First-principles data

Within PBEsol, Al_6 on clean β-Mo₂N(001) (lowest in energy among the heaped or upright isomers) is found to have a shortest Al-Al distance within the cluster of 2.62 Å, a shortest distance to a surface N atom of 1.96 Å, a net Bader charge on the cluster of 2.76 e, a net Hirshfeld spin moment on the cluster of 0.0 μB and an adhesion energy against the free cluster frozen in this shape (positive if bound) of 13.89 eV.
Within r2SCAN+rVV10, a 5-atom Al cluster on hydroxylated α-Al2O3(0001), with 15.3 bridging OH per nm² (lowest heaped or upright form) is found to have a shortest Al-Al distance within the cluster of 2.55 Å, a shortest distance to a surface O atom of 1.93 Å, a net Bader charge on the cluster of 0.41 e, a net Hirshfeld spin moment on the cluster of 1.0 μB and an adhesion energy against the free cluster frozen in this shape (positive if bound) of 3.65 eV.